Calculated properties

amorphous InGa₃Zn₂O₈ capped with amorphous Al₂O₃, O atom (bonded to 3 Al at 1.77 to 1.80 Å; 2.5 Å from the defect's centre; 3.7 Å into the amorphous Al2O3 from the interface) at interstitial O (charge -2; 2.8 Å into the amorphous Al2O3 from the interface) in a stack by PBEsol ΔSCF on HSE06 geometries (remark: atoms' shifts narrowly missed their lab check; one small model of the interface; includes a wider rearrangement of the stack) → EB(O 1s, with defect) − EB(O 1s, same atom without defect) -0.90 eV, O 1s core-level shift in the initial-state approximation, with respect to the same atom in the absence of the defect -1.10 eV, core-hole screening contribution to the O 1s shift with respect to the same atom in the absence of the defect 0.20 eV
non-crystalline In-Zn oxide of metal composition In:Zn = 5:1, O atom (bonded to 3 In and 1 Zn; 2.61 Å from the defect) at an O vacancy (charge +2; the missing O was bonded to 2 In and 1 Zn; nearest metals Zn at 2.1 Å, In at 2.5 Å, In at 2.5 Å, Zn at 2.6 Å and In at 3.4 Å) by LAK on r2SCAN geometries (remark: such values missed their lab check; a learned potential made the glass) → ¹⁷O quadrupolar coupling constant C_Q 1.65 MHz
Mo in Im3̄m, No. 229, C-N interstitial pair, supercell: 108 sites, separation: 2.85 Å, shared host neighbors: 2, Mo neighbors: 6 for C, 6 for N by RPBE on rescaled r2SCAN geometries (remark: not checked against measurements; the interaction reaches far, so further shells and periodic images may matter) → binding energy of the complex (positive if association is favoured) 0.304 eV
the aqueous cleavage of the Si-Si bond of Si(NH2)3-SiH3 (a cluster model of silicon-rich nitride) by OH⁻, 3 further explicit waters, etchant at 1 mol/L, associative path by DLPNO-CCSD(T)/CBS//B3LYP-D4 plus ωB97M-V/SMD solvation (remark: this method missed its lab check) → G_rel of the reactant complex (RC) at 25 °C, with the infinitely separated reactants set to zero 34.1 kJ mol⁻¹, free energy of the Si–O bond-forming transition state TS1 relative to the isolated reactants at 25 °C 62.7 kJ mol⁻¹, Gibbs free energy at 25 °C of adduct intermediate Int1 referenced to the infinitely separated reactants 25.8 kJ mol⁻¹, relative Gibbs energy of TS2 (Si-Si cleavage, 25 °C, separated reactants = 0) 36.3 kJ mol⁻¹, ΔG of the second intermediate vs. separated reactants (bond broken, new group bound to the center, 25 °C) -14.2 kJ mol⁻¹, G_rel of the 3rd TS (H transfer, T = 25 °C, zero at separated reactants) -2.4 kJ mol⁻¹
interstitial H in amorphous In-Ga oxide (In:Ga = 1:1), 180-atom sample no. 1 by r2SCAN + transition-state theory (remark: a learned potential made the glass; the activation energy is too high, to judge by measurements) → log₁₀ Dq (cm² s⁻¹), q = +1, at 100 °C -17.6, log₁₀ Dq (cm² s⁻¹), q = +1, at 200 °C -14.3, log₁₀ Dq (cm² s⁻¹), q = +1, at 300 °C -12.2, log₁₀ Dq (cm² s⁻¹), q = +1, at 400 °C -10.8
NbC in Fm3̄m, No. 225, interstitial Pd (Pdᵢ) by PBEsol on r2SCAN geometries (remark: not checked against measurements; the ideal crystal is unstable in this method; it pushes an atom of C off its site) → solution energy of Pd relative to bulk Pd 6.82 eV
aqueous cleavage of the Si-O bond of Si-OH at a corner of the cage Si4O6, whose other corners bear H (a cluster model of SiO2) by HF2⁻, 1 M etchant, 3 more waters treated explicitly, associative channel, distinct from the lowest-lying path found by ωB97M-V/C-PCM//B3LYP-D4 (remark: this method missed its lab check) → ΔG‡ at 25 °C (maximum rise in G from the reactants or any prior minimum) 43.4 kJ mol⁻¹
Bi monomer at a close-packed step on Rh(100) by transition-state theory on PBEsol (remark: the same calculation in r2SCAN+rVV10 missed its lab check on barriers) → Γ_hop per path for step descent at 25 °C 2e-10 s⁻¹, Γ_hop per path for step descent at 100 °C 5.2e-06 s⁻¹, Γ_hop per path for step descent at 250 °C 0.56 s⁻¹, Γ_hop per path for step descent at 400 °C 350 s⁻¹
non-crystalline Ga-Zn oxide of metal composition Ga:Zn = 2:1, Ga atom (with a share of the trapped electrons; neighbours O at 1.91, 1.95 and 2.05 Å; nearest metal Zn at 2.39 Å; 2.9 Å from the defect) at interstitial H (charge -1; as a hydroxyl; nearest metals Ga at 2.4 Å, Ga at 2.6 Å, Ga at 2.9 Å, Zn at 3.0 Å and Ga at 3.1 Å) by r2SCAN ΔSCF (remark: not checked against measurements; a learned potential made the glass; metals trap two of the electrons; without the cell's charged background, about 0.2 eV higher per unit of positive charge) → XPS chemical shift ΔEb of the Ga 2p level relative to its mean in the defect-free film -0.54 eV
SiH₃N(CH₃)₂* → N(CH₃)₂* + SiH₃* on tetragonal MoSi₂(112) (Si-terminated) with 14.5 F/nm² preadsorbed, periodic surface cell of 1.24 square nanometres by rev-vdW-DF2 (remark: the layer has a lower arrangement that the search missed; the barrier may be too high, as the path starts above the reactants' lowest state; the surface itself rearranges; the layer rearranges into a higher form than its reference, and a lower one may exist; may include a further rebuilding of the surface) → d(N–Si) at the transition state for the bond being cleaved 2.44 Å, modulus of the imaginary harmonic frequency of the transition structure on a rigid slab 243 cm⁻¹, net atomic Bader charges summed over the adsorbate in the transition state -0.13 e, zero-point vibrational energy correction to the forward reaction barrier 0.05 eV
wurtzite ZnO in P63mc, Ag on Zn's site next to Mg on Zn's site, charge +1, spin 1, about C1 symmetry by PBEsol on HSE06 geometries → integrated spin density summed over all Ag sites 0.50 electrons, integrated spin density summed over all Mg sites 0.00 electrons, integrated spin density summed over all O sites 1.30 electrons, integrated spin density summed over all Zn sites 0.20 electrons
SiO₂ (amorphous, free surface OH: 1.4 nm⁻²), etch step (*O)2Si(OH)2 + H2O(g) → (*O)Si(OH)3 + *OH (H2O breaking the Si-O back bond, with a neighbouring group of the surface as the proton's relay; once the site has reacted with 1 H2O), Si site, reactant r(Si-O) = 1.61, 1.62, 1.63, 1.63 Å, rupture of the 1.63 Å bond, A_cell = 1.45 nm² by r2SCAN+rVV10 (remark: one patch of a glass that a learned potential made; one site of one small amorphous model; the surface is metastable, as it has a lower form) → new Si-O bond length in the product 1.62 Å, new O-H bond length in the product, shorter of two 0.96 Å, product O-H bond length, longer of two newly formed bonds 0.97 Å
non-crystalline In-Zn oxide of metal composition In:Zn = 1:3, Zn atom (with a share of the trapped electrons; neighbours O at 1.98, 2.06 and 2.07 Å; nearest metal Zn at 2.45 Å; 1.9 Å from the defect) at an O vacancy (charge 0; the missing O was bonded to 1 In and 3 Zn; nearest metals Zn at 1.8 Å, Zn at 1.9 Å, In at 2.2 Å, Zn at 2.8 Å and Zn at 3.4 Å) by LAK ΔSCF on r2SCAN geometries (remark: not checked against measurements; a learned potential made the glass) → XPS chemical shift ΔEb of the Zn 2p level relative to its mean in the defect-free film 0.23 eV
the gas-phase protolysis RuF5 + HCOOH → Ru(HCOO)F4 + HF by r2SCAN-D4//ωB97X-D3(BJ) (remark: the same calculation in ωB97M-V missed its lab check on activation energies) → enthalpic barrier on the quartet potential energy surface at 298 K with respect to infinitely separated reactants -66.1 kJ mol⁻¹
amorphous In-Zn oxide (In:Zn = 1:5), Zn atom (bonded to 4 O; 3.07 Å from the defect) at an O vacancy (charge 0; the missing O was bonded to 1 In and 3 Zn; nearest metals In at 2.1 Å, Zn at 2.2 Å, Zn at 2.5 Å, Zn at 2.7 Å and Zn at 3.1 Å) by r²SCAN (remark: not checked against measurements; a learned potential made the glass; it may ionize in a larger cell; with the core hole its sign may differ) → Zn 1s binding energy shift without final-state effects, relative to the Zn average in the defect-free film 0.27 eV, initial-state zinc 1s core-electron binding energy minus that of the same atom without the defect 0.02 eV
zinc-blende ZnS in F-43m, Cl on S's site by DD-RSH-CAM (remark: this method missed its lab check) → transition level ε(+1/-1) measured from the VBM 3.97 eV, transition level ε(+1/-1) measured down from the CBM 0.12 eV
C on Si's site with added H near the interface of SiO2 on Si0.75Ge0.25(001) strained to Si, located in Si₀.₇₅Ge₀.₂₅, interface 1 at a distance of 3.5 Å by TASK (remark: one site in one model; shallow levels aren't counted) → charge state with minimum formation energy at the Si₀.₇₅Ge₀.₂₅ VBM 0.00 e, stable defect charge state at EF = EC of Si₀.₇₅Ge₀.₂₅ -1 e
amorphous 3:2:1 indium-gallium-zinc oxide, In atom (with a share of the trapped electrons; neighbours O at 2.10, 2.20 and 2.21 Å; nearest metal Ga at 2.74 Å; 2.1 Å from the defect) at an O vacancy holding one H (charge -1; as H on metal; the missing O was bonded to 2 In and 2 Ga; nearest metals Ga at 1.6 Å, In at 2.1 Å, Ga at 2.2 Å, In at 2.8 Å and Zn at 3.4 Å) by LAK on r2SCAN geometries (remark: such values missed their lab check, which had only other elements; a learned potential made the glass; it may ionize in a larger cell; metals trap two of the electrons, and in HSE06 such forms are almost never as stable as charge +1) → ¹¹⁵In quadrupolar coupling constant C_Q -297 MHz, EFG asymmetry parameter η 0.09
conversion of C₆H₆* and O* to OH* and cyclic CCHCHCHCHCH* on iridium (100) by harmonic transition-state theory on optB88-vdW//rev-vdW-DF2 (remark: the same calculation in rev-vdW-DF2 missed its lab check on barriers) → log10(kf/s⁻¹) at 200 °C, per site at unit coverages 0.8, log10(kf/s⁻¹) at 300 °C, per site at unit coverages 2.8, log10(kf/s⁻¹) at 400 °C, per site at unit coverages 4.2, log10 of the reverse rate constant in s⁻¹ at 300 °C, per site at unit coverages 8.9
Ti substituting for Cu at the coincidence interface of Al-terminated θ-CuAl2(001) with Ti(0001), solute coverage 1 atom per 1.08 nm², 3:15 coincidence cell, 15° rotation, Ti strained 0.1% and -3.6% by r²SCAN (remark: this method missed its lab check; an idealized interface, with no sites tried inside the Ti; the partner has distorted; the host has moments that may be an artifact; the interface was relaxed in a higher electronic state; may depend strongly on the coverage; the conductor would break within itself first; the fracture surfaces are metastable) → Rice-Wang change in work of separation per solute atom, solute on the CuAl₂ fracture surface (negative if embrittling) 0.92 eV, change in work of separation per unit area, solute on the CuAl₂ fracture surface 0.14 J m⁻²
amorphous 3:1:1 indium-gallium-zinc oxide, O atom (bonded to 2 In and 1 Ga; 2.80 Å from the defect) at interstitial H (charge -1; as H on metal; nearest metals Zn at 1.6 Å, In at 2.0 Å, In at 2.7 Å, Ga at 3.1 Å and In at 3.4 Å) by r²SCAN (remark: not checked against measurements; a learned potential made the glass; usually not the lowest form at this charge; without the cell's charged background, about 0.2 eV higher per unit of positive charge; with the core hole its sign may differ) → O 1s binding energy shift without final-state effects, relative to the O average in the defect-free film 0.06 eV, initial-state oxygen 1s core-electron binding energy minus that of the same atom without the defect -0.02 eV
t-phase HfO₂ (P42/nmc) with 6.25% K (cation-site basis) and 4.69% compensating O vacancies (O-site basis), fully relaxed, single Hf₃₀K₂O₆₁ SQS by HSE06 on r2SCAN+rVV10 geometries (remark: the same calculation in r2SCAN+rVV10 missed its lab check; the polar phase is strongly distorted; the tetragonal cell is distorted, and is tetragonal only on average) → ΔE relative to the polar Pca2_1 phase -58.5 meV per formula unit
protolysis transition state (ReCl₅ + CH₃CH(CH₃)OH → Re(CH₃CH(CH₃)O)Cl₄ + HCl, gas phase), on the triplet surface by ωB97X-D3(BJ) → Re-Cl distance (breaking bond) 2.55 Å, breaking-bond Re-Cl MBO 0.51, H-O distance (breaking bond) 1.39 Å, breaking-bond H-O MBO 0.24, bond-forming Re···O distance 1.93 Å, Mayer's bond order for the nascent rhenium-oxygen bond 0.87
Cl adatom on Pt-precovered (17.7 per nm²), Si-terminated PtSi(011) (axes b < a < c), periodic surface cell of 1.58 square nanometres by rev-vdW-DF2 → net Bader charge of the adsorbate -0.34 e, Δφ on adsorption 0.12 eV, upper end of the adsorbate's harmonic vibrational spectrum 264 cm⁻¹